* gaseous TiH(vinyl)3, name: hydridotrivinyltitanium: ωB97X-D3(BJ) Hirshfeld charge on Ti 0.34 e, Hirshfeld net atomic charge of the lone H substituent at the central Ti -0.17 e, Hirshfeld charge on each vinyl ligand -0.06 e